Simulation summary

crystal	system	method	remark	surface stress component parallel to the 10.08 Å lattice vector (positive = tensile) [N/m]	surface stress perpendicular to the 10.08 Å cell edge (tensile positive) [N/m]	shear surface stress along the 10.08 Å cell edge (absolute value) [N/m]
free-standing HfO2 slab (parent phase: tetragonal P42/nmc, orientation: (112), cation layers: 8)	indexed on a 3.6 × 3.6 × 5.2 Å cell, 2×1 cell, bare	r2SCAN+rVV10	not checked against measurements; it may have no barrier to the lower form; only metastable	-2.41	6.64	0.06